First-principles data

RPBE + dilute-defect thermodynamics with r²SCAN vibrations predicts that the Mo_Al defect in MoAl5 in R-3c, #167 (site of multiplicity 12 and symmetry 3.) (remark: not checked against measurements) has a base-10 logarithm of the equilibrium number of defects per lattice site at 400 °C in the stoichiometric compound of -15.0, a log10 of the equilibrium defect site fraction (per lattice site) at 400 °C, 0.2 at.% Al excess of -18.5 and a log10 of the equilibrium defect site fraction (per lattice site) at 400 °C, 0.2 at.% Mo excess of -3.2.
hybrid DFT (HSE06) gives interstitial H in amorphous In-Ga-Zn-O with an In:Ga:Zn atomic ratio of 1:4:1 (remark: a learned potential made the glass; not checked against measurements; in r2SCAN it would probably ionise first at some sites) a standard deviation among sites of the lowest barrier to a single H jump between cations, q = -1 of 0.39 eV.
DFT (r2SCAN) gives an O atom (bonded to 1 In, 1 Ga and 1 Zn; 3.90 Å from the defect) at interstitial H (charge +1; as a hydroxyl; nearest metals Zn at 2.4 Å, Zn at 2.4 Å, In at 2.5 Å, Zn at 2.8 Å and In at 2.9 Å) in amorphous mixed oxide of indium, gallium and zinc in the atomic proportions 5:1:6 (remark: such values missed their lab check; a learned potential made the glass) a C_Q(¹⁷O) of 4.21 MHz and an electric field gradient asymmetry parameter of 0.44.
hybrid DFT (HSE06) predicts that an N dangling bond (backed by three Ga) with added H near the interface of Si3N4 on the polar faces of Al0.25Ga0.75N (1.0 Å into the Al0.25Ga0.75N from interface 2, the N face, (000-1), of Al0.25Ga0.75N against Si3N4) (remark: one site in one model; a lower structure may be missing; not checked against measurements) has a passivation energy referenced to molecular H2 (negative = exothermic, E_F at mid-gap of Al0.25Ga0.75N) of -2.19 eV.
rev-vdW-DF2 predicts that the OH–NiSi(010) adsorption system (nickel/silicon surface termination, Miller indices in the b < a < c setting) (remark: this method missed its lab check) has a ΔE_f [H2O(g)/H2(g) reference] of -1.19 eV.
ωB97M-V//r²SCAN+rVV10 gives the reaction SiMe2(NMe2)2 → SiMe2(NMe2)* + NMe2* (SiMe2(NMe2)2 = bis(dimethylamino)dimethylsilane) on amorphous TiO2 film surface with an areal OH density of 4.1/nm² (1.46 nm² cell) (remark: r2SCAN+rVV10 missed its lab check on barriers; a lower path may exist; one patch of a glass that a learned potential made) an activation barrier from the adsorbed state of 1.00 eV and a ΔE_TS (vs. separated reactants) of -0.38 eV.
B2GP-PLYP-D3(BJ)//ωB97X-D3(BJ) gives gaseous SeCl2 (name: selenium dichloride) an adiabatic electron affinity (EA_a) of 2.46 eV.
r²SCAN+rVV10 gives the reaction O-H* + benzaldehyde → O-(benzaldehyde·H)* on amorphous SiO2 film surface with an areal OH density of 4.1/nm² (1.45 nm² cell) (remark: not checked against measurements; one patch of a glass that a learned potential made; the slab has a lower form) a reaction energy to the adsorbed products relative to the separated reactants (annealed surface) of -0.96 eV.
LAK on r²SCAN geometries gives an O atom (bonded to 3 In and 1 Zn; 3.09 Å from the defect) at an O vacancy holding one H (charge -1; as H on metal; the missing O was bonded to 1 In and 3 Zn; nearest metals Zn at 2.0 Å, Zn at 2.1 Å, Zn at 2.4 Å, In at 2.5 Å and Zn at 3.1 Å) in amorphous indium-zinc oxide (1:3 In:Zn) (remark: such values missed their lab check; a learned potential made the glass; it may ionize in a larger cell; metals trap two of the electrons, and in HSE06 such forms are almost never as stable as charge +1; includes a lasting rearrangement of the glass) a C_Q(¹⁷O) of 1.18 MHz.
transition-state theory on r²SCAN+rVV10 (no better than guessing on published processes) gives the initial uptake of tricarbonyl(trimethylenemethane)ruthenium after the inhibitor pentanenitrile (100 Pa; a full layer wherever it stays) on bare Ru(0001) as against amorphous SiO2 with 4.1 × 10¹⁴ OH/cm² (precursor at 10 Pa) (remark: this method missed its lab check on sticking probabilities; first steps on ideal surfaces, not a film's selectivity; one patch of a glass that a learned potential made; the reference surface relaxed to a lower form; the slab has a lower form; this approach missed its lab check on selectivity; uptake on Ru(0001) is rough) a log10 of the uptake selectivity for Ru(0001) over SiO2 (ratio of rates) at 150 °C of 1.1.
rev-vdW-DF2 gives Hf5Si4 in P41212 a minimum Hf-Hf distance of 3.020 Å, a shortest hafnium-silicon distance of 2.599 Å and a minimum Si-Si distance of 2.519 Å.
r²SCAN+rVV10 gives the reaction O-H* + MoF6 → O-MoF5* + HF on a-Si2N2O (NH2: 1.7 nm⁻², OH: 3.4 nm⁻², NH: 3.4 nm⁻²) (1.18 nm² cell) (remark: its edge-sharing tetrahedra may be unusually reactive; one patch of a glass that a learned potential made; the slab has a lower form) a d(Mo–O) of the new bond in the product of 1.81 Å.
PBE0-D3(BJ) predicts that the gas-phase reaction [AlMe2(OH)]2 → 2 AlMe2(OH) (remark: not checked against measurements) has a dissociation enthalpy at 298 K of 229.9 kJ mol⁻¹ and a molar reaction entropy Δ_rS_m at 298 K and 1 bar of 212 J/(mol K).
optB88-vdW//rev-vdW-DF2 gives the reaction TaHCp2* → TaCp2* + H* on Si-terminated TaSi2(10-12) (remark: the same calculation in rev-vdW-DF2 missed its lab check; the barrier may be too low, as DFT didn't follow the whole path; the barrier may be far too high, as the path may not begin at the reactant's lowest pose) an E_a from the adsorbed reactant of 1.05 eV.
PBEsol on r²SCAN geometries gives Li dissolved interstitially in a-SiCN:H with 21% H (mean over cells' lowest sites) (remark: not checked against measurements; the glass is a bond-switching model; charge or spin leaves the guest in some cells; the guest binds to a flaw of the glass in some cells) a donor level (+/0) above E_v of 1.49 eV.
HSE06 on r²SCAN geometries predicts that an O atom (bonded to 1 In and 2 Ga; 3.42 Å from the defect) (the lower in coupling of 2 such) at interstitial H (charge +1; as a hydroxyl; nearest metals In at 2.6 Å, In at 2.7 Å, In at 2.7 Å, In at 3.0 Å and Ga at 3.0 Å) in amorphous indium-gallium oxide (1:1 In:Ga) (remark: such values missed their lab check; a learned potential made the glass; includes a lasting rearrangement of the glass) has a C_Q(¹⁷O) of 4.65 MHz.
r²SCAN+rVV10 predicts that the etch step *Hf + *OH + HCl(g) + H2O(g) → *Hf-Cl + H2O(g) + H2O(g) (HCl turning OH into H2O, with H2O as the proton's relay) on hydroxylated monoclinic HfO2(001), with 7.6 bridging OH per nm² (1.06 nm² cell) (remark: not checked against measurements; a better way to the gas may need less) has an E_des,total (both gaseous products) of 2.12 eV.
PBEsol on r²SCAN geometries predicts that dissolved Na in WSi2 in I4/mmm (rich limits set by the pure elements or spontaneous vacancies, ignoring other compounds) (remark: not checked against measurements; may not be converged with the cell's size; this route is in doubt) has an activation energy for interstitial diffusion at equilibrium under W-rich conditions, referenced to the most stable site of 7.58 eV and an activation energy for interstitial diffusion at equilibrium under Si-rich conditions, referenced to the most stable site of 7.64 eV.
ωB97M-V//ωB97X-D3(BJ) predicts that the In(OH2) + Cl channel of gas-phase InCl(OH2) dissociation (remark: not checked against measurements) has a bond cleavage energy at 0 K of 4.64 eV.
PBEsol + Landauer transport gives the W(110)/TaSi2(0001) contact (bcc W, C40 TaSi2) (listed from the bottom up, matched at 11:4 surface cells, strained by up to 1.9%, each crystal's close-packed rows turned from the last one's by 11°) (remark: the same calculation in r2SCAN missed its lab check on sharp joins of pure metals; an idealized interface) an area-specific resistance of 2.83 fΩ m², a mean reflection coefficient for electrons arriving from the bottom W layer of 76.3 %, a mean backscattering probability for electrons from the upper TaSi2 of 41.0 % and a Landauer G/A of 0.2074 ×10¹⁵ S/m².
rev-vdW-DF2 gives the reaction CH3N(C)CH2CH2NCH2* → CH3N(C)CH2CH2NCH* + H* on Al/Ni-terminated NiAl(110) (remark: not checked against measurements) a ΔE of reaction with adsorbates at infinite separation of -0.04 eV.
DFT (r2SCAN) gives the (H_i + O_i) complex in indium gallium zinc oxide (InGaZnO4) in P2/m, #10 (Ga and Zn ordered in rows, charge -1, C1 but nearly Cs symmetry, local vibrational mode: the highest of 4 found about its light atoms, mainly a stretch of O-H) (remark: the defect has a further local mode, which wasn't calculated) a single-mode anharmonic fundamental ν_01 of 3616 cm-1, a first-overtone band position including anharmonicity of 7056 cm-1, an anharmonic fundamental frequency with H replaced by D of 2662 cm-1, a ν(H)/ν(D) (anharmonic) of 1.359 and a relative anharmonic correction to the harmonic frequency of -4.6 %.
rev-vdW-DF2 gives pyridine adsorbed on bare TiN(111), ending in Ti (coverage 1.08 per nm², intact) a shortest bond from adsorbate N to surface Ti of 2.12 Å.
binary-encounter-Bethe (BEB) theory on Hartree-Fock orbitals with an ωB97M-V threshold predicts that gaseous Ru(OH)4 (name: tetrahydroxoruthenium) (remark: not checked against measurements; Hartree-Fock's electronic state may differ from DFT's) has a maximum total ionisation cross section by electron impact of 11.4 Å² and an electron ionization (EI) cross-section peak energy of 97 eV.